Formula & Functional & Remark & Valence band lineup (film measured from the substrate) [eV] & Conduction band lineup (film measured from the substrate) [eV] \\
\hline
Cmc2₁ Si₂N₂O(110)/R3m Sb₂TeSe₂(0001) stack & r2SCAN+rVV10 with HSE06 band edges & - & -1.55 & 4.60 \\
P-4m2 InGaSb₂(100) [zincblende (110)]/Pnma GdScO₃(100) stack & r2SCAN+rVV10 with HSE06 band edges & 4f levels left out & 3.31 & -2.86 \\
Cmc2₁ Ge₂ON₂(110)/F-43m BeTe(110) stack & r2SCAN+rVV10 with HSE06 band edges & - & -2.14 & -0.0653 \\
P-3m1 SnSe2(0001) on P-3m1 La2O3(0001) & r2SCAN+rVV10 with HSE06 band edges & - & -0.195 & -4.20 \\